Simulation summary

DFT-LDA predicts that tetragonal P42/nmc ZrO2 with Ti substituting 6.25% of the cations (clamped to the polar phase's (111) plane at -1% biaxial strain, in its own lowest orientation, one quasi-random Zr30Ti2O64 cell) (remark: the same calculation in r2SCAN+rVV10 missed its lab check) has a relative energy with respect to the ferroelectric Pca2_1 film of 3.4 meV per formula unit. PBE0-D3(BJ) predicts that the gas-phase reaction SiCl2(CH3)2 → SiCl(CH2)(CH3) + HCl (remark: the same calculation in ωB97M-V missed its lab check on main-group barriers; the saddle lies below the separated products) has a one-step enthalpy of activation, 298 K of 312.1 kJ mol⁻¹ and a ΔS‡(298 K, 1 bar), single step of 18 J/(mol K).